Computed values

| Formula | Symmetry | System | Theory | Remark | Result |
|---|---|---|---|---|---|
| rutile GeO2 | P42/mnm | interstitial Ag, in the growth that favours it most, with chemical potentials relative to the elements of 0 eV for Ag | r²SCAN with HSE06 band edges + a hydrogenic model with r²SCAN's band mass | a lower state may be missing; not checked against measurements | formation energy E_f of the defect with charge 0 for a Fermi level at the top of the valence band 8.50 eV |
| NH3* + F* → NH2* + HF* on Al-terminated Ni2Al3(10-11) | - | - | harmonic transition-state theory on optB88-vdW//rev-vdW-DF2 | the same calculation in rev-vdW-DF2 missed its lab check on barriers; a lower minimum lies just before the saddle | log10(kf/s⁻¹) at 200 °C, per site at unit coverages -3.5; log10(kf/s⁻¹) at 300 °C, per site at unit coverages -0.8; log10(kf/s⁻¹) at 400 °C, per site at unit coverages 1.1 |
| amorphous In-Ga oxide (In:Ga = 1:2) | - | In atom (bonded to 6 O; 3.92 Å from the defect) at interstitial H (charge +1; as a hydroxyl; nearest metals In at 2.5 Å, In at 2.5 Å, In at 2.7 Å, Ga at 2.7 Å and Ga at 2.7 Å) | DFT-r2SCAN | not checked against measurements; a learned potential made the glass; without the cell's charged background, about 0.2 eV higher per unit of positive charge; with the core hole its sign may differ | initial-state chemical shift of the In 1s binding energy from its mean in the defect-free film -0.43 eV; ΔEB(In 1s, initial state) with respect to the same site in the defect-free cell 0.05 eV |
| diamond (C) | - | substitutional zirconium impurity, charge +1, spin 1/2, about Cs symmetry, nucleus: C with 4 C at 1.48 to 1.57 Å, 3.28 Å from the atom with the most spin, mean of 2 alike | r²SCAN on HSE06 geometries | - | atomic spin population (Voronoi partitioning) 0.006 electrons |
| (10-10)-oriented AlN whose outermost Al atoms each carry one OH and whose outermost N atoms each carry one H | - | surface O atom (bonded to Al, and to Si of the adsorbate; level with the adsorbate-free surface's top heavy atom) beside the adsorbed product of the step O-H* + SiH3(NiPr2) → O-SiH3* + HNiPr2, adsorbate coverage of 1.08 per nm² | PBEsol ΔSCF on r²SCAN+rVV10 geometries | its lab check passed, but had no case like this; the surface is metastable, as it has a lower form; the product may have lower forms | binding energy Eb of the oxygen 1s level with respect to the vacuum level of the surface without adsorbates (calibrated to one measured line) 536.07 eV |
| diffusion of the pair of substitutional C and a vacancy on Si sites in bulk C11b WSi2 | - | - | RPBE | not checked against measurements | E_mig 1.78 eV |
| Mn on Al sites at the coincidence-matched interface of N-terminated wurtzite AlN(000-1) with NiAl(110) | - | one solute atom per 0.93 nm², with AlN strained 3.7% and -2.7% to fit a 8:11 surface-cell match at 12.4° rotation | DFT-PBEsol | the same calculation in r2SCAN missed its lab check; an idealized interface, with no sites tried inside the AlN; the conductor would break within itself first; includes a transfer of charge that parted faces wouldn't have | effect of solute on work of separation, per solute atom, Rice-Wang (positive = cohesion-enhancing, negative = embrittling), AlN-side fracture surface carrying the solute -0.83 eV |
| α-cristobalite SiO2(101) with 4.9 single silanols per nm² | - | N atom (in C8H23N4Ta; bonded to 2 C and Ta; accepting an H bond from O; one of 3 alike) of the adsorbed product of the step O-Ta(NMe2)4* + H → O-Ta(NMe2)3(NMeCH2)* + H2 (earlier: Ta(NMe2)5 binds at O-H and loses NMe2 as HNMe2), coverage 0.61 per nm² | HSE06 ΔSCF on r²SCAN+rVV10 geometries | its lab check passed, but had no case like this; the product may have lower forms | binding energy Eb of the nitrogen 1s level with respect to the vacuum level of the surface without adsorbates (calibrated to one measured line) 403.56 eV |
| bare monoclinic ZrO2(001) | - | etch step NF3(g) → F (on 2 Zr) + NF2 (near the surface, with no covalent bond to it) (NF3 breaking its N-F bond), 1.07 nm² cell | HSE06-D3(BJ)//r²SCAN+rVV10 | not checked against measurements; the surface is metastable, as it has a lower form | adsorption energy before reaction (negative if bound) -0.23 eV; reaction energy ΔEr from the isolated reactants to the product -1.01 eV |
| Hf | P63/mmc | in tension along [10-10], other stresses relaxed | DFT-PBEsol | past the first instability in r2SCAN | true stress in tension at 7.5% strain 8.59 GPa; true stress in tension at 10% strain 9.49 GPa; true stress in tension at 12.5% strain 10.3 GPa; true stress in tension at 15% strain 11.3 GPa; true stress in tension at 17.5% strain 12.1 GPa; true stress in tension at 20% strain 12.6 GPa |
| polar orthorhombic (Pca2_1) ZrO2, La on 3.12% of cation sites, Sc on 3.12% of cation sites, compensating O vacancies on 1.56% of O sites | - | at zero stress, single quasirandom Zr30LaScO63 supercell without domain walls, tensor axes: 1 long axis, 3 along P (P = 0 in fluorite) | DFT-r2SCAN | not checked against measurements | piezoelectric tensor component e33 -1.45 C m⁻²; piezoelectric tensor component e31 -1.77 C m⁻²; piezoelectric tensor component e32 -1.99 C m⁻²; piezoelectric tensor component e15 -0.30 C m⁻²; piezoelectric tensor component e24 0.65 C m⁻² |
| the transition state of the gas-phase protolysis Ni(CH2CHCH2)Cp + CH3CH2OH → Ni(CH3CH2O)Cp + CH3CHCH2 | - | triplet path | ωB97X-D3(BJ) | - | bond-forming H···C distance 1.42 angstrom; Mayer's bond order for the nascent hydrogen-carbon bond 0.52 |
| C on O's site near the interface of amorphous HfO2 on amorphous InGaZnO4 | - | 3.7 Å into the amorphous InGaZnO4 from interface 2 | HISS | one site in one model; one charge is only metastable; includes a wider rearrangement of the stack; an unsure charge correction; the same calculation in HSE06 missed its lab check | (+6/+5) charge transition level above the VBM of amorphous InGaZnO4 4.99 eV |
| heavily tellurium-doped β-Ga2O3 (C2/m) with dopants occupying 4.17% of the gallium sites (1.6×10²¹ atoms/cm³) | - | periodic array of neutral dopants, site beside 6 O, at the undoped r2SCAN lattice, second-lowest competing form, moved to the site beside 4 O, site symmetry m | DFT-r2SCAN | not checked against measurements | energy relative to the preferred form with site symmetry m 0.16 eV; mean nearest-neighbour distance of tellurium 2.051 angstrom; shortest bond length around Te 1.940 angstrom; longest bond length around Te 2.094 angstrom; off-site displacement of the tellurium atom 0.42 angstrom |
| interstitial H near the interface of SiO2 on Si0.5Ge0.5(001) strained to Si | - | 0.9 Å into the amorphous SiO2 from interface 2, bonded to 1 O at charge +1, bonded to 1 Si at charge -1, Fermi level at the VBM of Si0.5Ge0.5, against H2 molecules | DFT-r2SCAN | one site in one model; not checked against measurements | defect formation energy in charge state +1 1.23 eV; defect formation energy in charge state -1 1.38 eV |
| SnF4(001) | - | ligand transfer F* + TiCl4 → Cl* + TiFCl3, which hands Cl to a top Sn atom (originally bonded to 6 F; already with 1 Cl in place of as many F), 1.65 nm² cell | r²SCAN+rVV10 | this method missed its lab check on barriers; a lower path may exist; the saddle may be that of another motion | E(TS) − E(adsorbed state) 0.71 eV; energy of the transition state relative to the isolated reactants 0.29 eV; reverse barrier height referenced to the adsorbed products 0.08 eV |